- Mg2SnSiAs4 (space group I-4, tetragonal): HSE12 mh* (harmonic average over directions) 0.311 m0, formation energy referenced to the I-42d phases of MgSiAs2 and MgSnAs2 3.788 meV/atom
- ZrTiSnS6 (space group P1): rev-vdW-DF2 mh* (harmonic average over directions) 0.931 m0
- gamma-TaNO: PBEsol (remark: doubtful) mh* (harmonic average over directions) 1.058 m0
- Sn2SSe3 (space group P-1): r2SCAN+D3(BJ) (remark: doubtful) mh* (harmonic average over directions) 1.150 m0
- Sr2Sn2SeS3 (space group Cm): r2SCAN mh* (harmonic average over directions) 0.118 m0, formation energy referenced to the Cm phases of SrSnS2 and SrSnSe2 -6.101 meV/atom
- NaCu3ZrTeSeS2 (space group Cm, monoclinic): HSE06 mh* (harmonic average over directions) 0.619 m0, VRH shear modulus G 19.47 GPa, VRH Young's modulus 49.28 GPa, Poisson's ratio (Hill) 0.266, longitudinal sound speed in the polycrystalline material 3.643 km s⁻¹, transverse elastic wave velocity in the polycrystal 2.059 km s⁻¹
- SrVSbO6 (space group Cm, monoclinic): MS2 (remark: doubtful) mh* (harmonic average over directions) 2.555 m0
- Mg4ZnSTe4 (space group P1): PBEsol mh* (harmonic average over directions) 0.450 m0, median of the optical transition energies 4.892 eV
- AgMnBr3 (space group C2/m): r2SCAN mh* (harmonic average over directions) 1.208 m0, maximum local spin moment 4.616 μB
- Ba6Au3Sb2As (space group Immm): r2SCAN (remark: doubtful) mh* (harmonic average over directions) 0.569 m0
- SrCaSn (space group F-43m): PBEsol (remark: doubtful) mh* (harmonic average over directions) 0.461 m0
- Cu2GeS2Te (space group Imm2, orthorhombic): r2SCAN+rVV10 mh* (harmonic average over directions) 0.241 m0
- Rb2ZrBrCl5 (space group I4mm): r2SCAN (remark: doubtful) mh* (harmonic average over directions) 1.310 m0
- PbZr3O7 (space group P2_1/m, monoclinic): r2SCAN mh* (harmonic average over directions) 2.240 m0
- silicon diselenide (space group P-4m2, tetragonal): rSCAN (remark: doubtful) mh* (harmonic average over directions) 0.725 m0
- YScNb2O8 (space group I-4, tetragonal): LAK (remark: doubtful) mh* (harmonic average over directions) 2.012 m0
- K2ZrCl4Br2 (space group I4/m, tetragonal): PBEsol (remark: doubtful) mh* (harmonic average over directions) 2.026 m0
- Be2SnSiP4 (space group I-4): PBEsol mh* (harmonic average over directions) 0.258 m0, VRH shear modulus G 58.55 GPa, VRH Young's modulus 143.5 GPa, c11 145.1 GPa, c12 58.25 GPa
- Al4Te5S (space group Cm, monoclinic): r2SCAN mh* (harmonic average over directions) 0.404 m0, formation energy referenced to the I41md phases of Al2S3 and Al2Te3 -0.932 meV/atom
- Pb4STe2Se (space group I4/mmm, tetragonal): MS1 mh* (harmonic average over directions) 0.134 m0
- Y4Cd2MgZnAs4O4 (space group I-42m): r2SCAN mh* (harmonic average over directions) 0.410 m0, formation energy referenced to the P-4m2 phases of Y2CdZnAs2O2 and Y2CdMgAs2O2 2.095 meV/atom
- Sc2O2ClBr (space group Pmm2), sheet, 3 layers: r2SCAN+D3(BJ)-ATM mh* (harmonic average over directions) 1.142 m0
- Cd2Hg3S3Se2 (space group Imm2, orthorhombic): r2SCAN (remark: doubtful: the gap is so narrow that the bands may be inverted) mh* (harmonic average over directions) 0.083 m0
- FrRbCu2Te2 (space group Cm): r2SCAN (remark: doubtful) mh* (harmonic average over directions) 0.453 m0